Sc<sub>6</sub>Bi<sub>2</sub>SbTe<sub>3</sub> (space group C2/m, no. 12), -3% biaxial strain parallel to (001) by PET-MAD-S 1.6 (machine-learned potential) → volume 25 Å³ per atom
Fr9SbP2 (space group Immm) by HISS → calculated smallest direct gap 0.901 eV